First-principles data

formula & system & theory & remark & result \\
\hline
SiH$_2$CH$_3$* fragmentation step giving CH$_3$* + SiH$_2$* on a Ti$_5$Si$_3$(0001) slab with an Si/Ti mixed termination & - & rev-vdW-DF2 & this method missed its lab check; the program warned about an electronic state & forward barrier E$_a$,fwd, referenced to the adsorbed reactant 1.48 eV \\
reaction Rh(acac)(CO)2* → Rh(acac)(CO)* + CO* on Rh(111) precovered with 7.6 CO per nm² & 1.57 nm² cell, acac: acetylacetonate & rev-vdW-DF2 & this method missed its lab check on clean surfaces' barriers & forward barrier E$_a$,fwd, referenced to the adsorbed reactant 0.30 eV; transition-state energy referenced to the vapour-phase reactant -2.08 eV; transition-state energy relative to that on the clean surface, both referenced to the gas phase 0.95 eV \\
Al(CH$_3$)$_2$Cl* → Al(CH$_3$)$_2$* + Cl* on Al-terminated RuAl(100) with 5.6 Cl nm⁻² preadsorbed & cell cross-section 1.07 nm^2 & r2SCAN+rVV10//rev-vdW-DF2 & the same calculation in rev-vdW-DF2 missed its lab check on clean surfaces' barriers; the search may have missed a lower arrangement of the layer; only an estimate, as no saddle converged & forward barrier E$_a$,fwd, referenced to the adsorbed reactant 1.27 eV; transition-state energy relative to that on the clean surface, both referenced to the gas phase 0.46 eV \\
reaction Ru(chd)* → Ru(cyclo[CH2CHCHCHCHCH])* + H* on Ru(10-15) precovered with 13.3 O per nm² & 1.35 nm² cell, chd: 1,3-cyclohexadiene & r2SCAN+rVV10//rev-vdW-DF2 & the same calculation in rev-vdW-DF2 missed its lab check on clean surfaces' barriers; the layer rearranges into a higher form than its reference, and a lower one may exist; the barrier may be too high, as the path starts above the reactants' lowest state; the search may have missed a lower arrangement of the layer; the barrier may be too low, as DFT didn't follow the whole path & forward barrier E$_a$,fwd, referenced to the adsorbed reactant 0.78 eV; reverse activation energy relative to the separately adsorbed products 0.22 eV \\
the reaction N2H4* → NH2NH* + H* on Mo(110) precovered with 2.9 (CH3)3CN per nm² & 1.75 nm² cell & RPBE//rev-vdW-DF2 & - & forward barrier E$_a$,fwd, referenced to the adsorbed reactant 0.58 eV; reverse activation energy relative to the separately adsorbed products 1.95 eV \\
decomposition of adsorbed SiH(CH$_3$)$_3$ to adsorbed SiH(CH$_3$)$_2$ and adsorbed CH$_3$ on Ir(111) with 7.8 preadsorbed Cl atoms per nm² & cell cross-section 1.03 nm^2 & RPBE//rev-vdW-DF2 & the saddle has no imaginary mode on a rigid slab; the layer rearranges into a higher form than its reference, and a lower one may exist; the search may have missed a lower arrangement of the layer; the saddle is mainly another motion than the bond's breaking; the reactant is unbound in this method, so this means little & forward barrier E$_a$,fwd, referenced to the adsorbed reactant 3.88 eV \\
Al(N(CH$_3$)$_2$)3I* → Al(N(CH$_3$)$_2$)2I* + N(CH$_3$)$_2$* step on Al-terminated ZrAl$_3$(110) in the D0₂₃ (tI16) structure & - & r2SCAN+rVV10//rev-vdW-DF2 & the same calculation in rev-vdW-DF2 missed its lab check & forward barrier E$_a$,fwd, referenced to the adsorbed reactant 0.39 eV \\
H-transfer step from adsorbed CH$_3$N(CH)CH$_2$CN(CH)CH$_3$ to the Co(0001) surface, CH$_3$N(CH)CH$_2$CN(CH)CH$_3$* → CH$_3$N(C)CH$_2$CN(CH)CH$_3$* + H* & - & rev-vdW-DF2 & this method missed its lab check; the program warned about an electronic state & forward barrier E$_a$,fwd, referenced to the adsorbed reactant 0.09 eV \\